Calculated properties

We ran r2SCAN on an a-Ti0.8Sc0.2O1.9 gate dielectric on GaN (remark: a learned potential made the glass) and found that its insulator density is 3.449 g/cm³ and its insulator's optical permittivity is 4.668.
We ran r2SCAN+rVV10 on AgBa3S9U2 (space group #156) and found that its formation energy is -1.74 eV per atom.
When AuSb2Zr6 (space group #189) is calculated with r2SCAN, the field gradient Vzz (Au) is 11.0 ×10²¹ V/m², the field gradient's asymmetry (Au) is 0.00, the quadrupole coupling size (Au) is 146 MHz and the highest NQR line (Au) is 73.1 MHz.
We ran r2SCAN+SOC on Co3MnP4 (space group #6) and found that its orbital moments (spins along [1 0 0.65], Mn) is 0.005 μB and its orbital moments (spins along b, Mn) is 0.009 μB.
When BiCu2Sc5 (space group #140) is calculated with r2SCAN, the electrons outside the atoms per formula unit is 0.17.
When a Ni-for-Ge substitution in GeSb2Te4 (space group #160) is calculated with HSE06, the transition level above valence band (0/-1) is 0.16 eV and the transition level below conduction band (0/-1) is 0.24 eV.
We ran r2SCAN+rVV10 shifted to the HSE06 gap on BiCs4K2P (space group #187) and found that its refractive index at 589 nm is 1.49.
We ran r2SCAN+rVV10 on Rb2HoBiSe4 (space group P2/m) (remark: 4f levels left out) and found that its calculated band gap with spin-orbit coupling is 1.65 eV and its calculated least direct gap with spin-orbit coupling is 1.71 eV.
We ran r2SCAN+SOC on Fe6GeIr (space group #123) and found that its orbital moments (spins along c, Ir) is 0.111 μB and its orbital moments (spins along a, Ir) is 0.117 μB.
When AuSi4Ti4 (space group #12) is calculated with r2SCAN, the field gradient Vzz (Au) is 5.82 ×10²¹ V/m², the field gradient's asymmetry (Au) is 0.90, the quadrupole coupling size (Au) is 76.9 MHz and the highest NQR line (Au) is 43.3 MHz.
We ran r2SCAN on Au2Si2Tb (space group #139) and found that its field gradient Vzz (Au) is -12.1 ×10²¹ V/m², its field gradient's asymmetry (Au) is 0.00, its quadrupole coupling size (Au) is 160 MHz, its highest NQR line (Au) is 79.8 MHz and its field gradient Vzz (Si) is -0.03 ×10²¹ V/m².
When CdNa2PaS4 (space group #10) is calculated with r2SCAN, the formation energy is -1.48 eV per atom.
We ran r2SCAN on CoPtTiZn (space group #216) and found that its states at Fermi level with spin-orbit coupling is 0.31 per eV per atom.
When hole carriers in IKNiO6 (space group #149) is calculated with HSE06+SOC (remark: The holes are so heavy that they may hop rather than move in bands, which the calculation assumes), the Seebeck coefficient at 600 K (doping 1e+18 per cm³) is 895 μV/K, the Seebeck coefficient at 600 K (doping 1e+19 per cm³) is 696 μV/K, the Seebeck coefficient at 600 K (doping 1e+20 per cm³) is 498 μV/K and the Seebeck coefficient at 600 K (doping 1e+21 per cm³) is 300 μV/K.
When a Mo-for-vanadium substitution in O5TaV (space group #14) (site 4e at 0.35 0.24 0.91, in the growth that favours it most) is calculated with r2SCAN with HSE06 band edges (remark: further charges may be stable), the formation energy with Fermi level in mid gap is -1.11 eV.
We ran r2SCAN+rVV10 on C10H2F4 (space group #14) and found that its mean Bader charge (H) is 0.21 e.
When a Hf-for-Sc substitution in F7KSc2 (space group #65) (in the growth that favours it most) is calculated with r2SCAN with HSE06 band edges (remark: further charges may be stable), the formation energy with Fermi level in mid gap is -2.39 eV.
When N on the O site in Hf3N2O3 (space group #8) (site 2a at 0.11 0 0.18) is calculated with r2SCAN with HSE06 band edges (remark: further charges may be stable), the transition level above valence band (0/-1) is 0.48 eV and the transition level below conduction band (0/-1) is 4.07 eV.
When F6InMnV (space group #5) is calculated with r2SCAN+U, the rms displacement at 298 K (V, a) is 0.120 Å, the rms displacement at 298 K (V, b) is 0.121 Å, the rms displacement at 298 K (V, c) is 0.163 Å, the rms displacement at 298 K (F, a) is 0.174 Å, the rms displacement at 298 K (F, b) is 0.169 Å and the rms displacement at 298 K (F, c) is 0.198 Å.
We ran r2SCAN on Ag8AuMg2 (space group #12) and found that its field gradient's asymmetry (Mg) is 0.06, its field gradient Vzz (Au) is 3.53 ×10²¹ V/m² and its field gradient's asymmetry (Au) is 0.10.
We ran r2SCAN+SOC on Mn2Ni3P (space group #166) and found that its orbital moments (spins along c, Mn) is 0.011 μB and its orbital moments (spins along a, Mn) is 0.011 μB.
We ran r2SCAN+rVV10 shifted to the HSE06 gap on C16H13BrO2 (space group #4) and found that its Abbe number is 9.7.
When the O self-interstitial in Bi2CaO4 (space group #12) (in the growth that favours it most) is calculated with r2SCAN with HSE06 band edges, the formation energy with Fermi level at valence band top (charge +2) is 0.10 eV.
When NaPSe4 (space group #40) is calculated with r2SCAN+rVV10 shifted to the HSE06 gap, the refractive index at long wavelengths is 4.17 and the refractive index at 589 nm is 2.38.
We ran r2SCAN on the 189Os Mössbauer parameters of K2O5OsSr (space group #71) and found that its quadrupole coupling (Os) is -3.56 mm/s, its field gradient Vzz (Os) is -5.00 ×10²¹ V/m² and its field gradient's asymmetry (Os) is 0.65.
When AgIn5Sn (space group C2/c) is calculated with r2SCAN, the energy above hull is 84 meV/atom.
When the 197Au Mössbauer parameters of AuPdPtY (space group #47) is calculated with r2SCAN, the quadrupole splitting (Au) is -1.49 mm/s, the field gradient Vzz (Au) is -12.3 ×10²¹ V/m² and the field gradient's asymmetry (Au) is 0.96.
When As3NaZn4 (space group #166) is calculated with HSE06+SOC, the undoped Seebeck coefficient (300 K) is -246 μV/K.
When Cr3O10Sr4 (space group #64) is calculated with r2SCAN+U, the nearest neighbours (Cr–O) is 1.88 Å and the nearest neighbours (Sr–O) is 2.51 Å.
When a F-for-Se substitution in Sb2Se2Te (space group #160) (site 3a at 0 0 0.83) is calculated with HSE06, the transition level above valence band (+1/-1) is 0.50 eV and the transition level below conduction band (+1/-1) is 0.15 eV.
We ran HSE06 on Cu3F12KLi4 (space group #204) and found that its calculated band gap is 0.50 eV.
We ran r2SCAN with HSE06 band edges on the F self-interstitial in F2Mg2O3Se (space group #62) (in the growth that favours it most) and found that its formation energy with Fermi level at valence band top (charge +1) is 0.72 eV.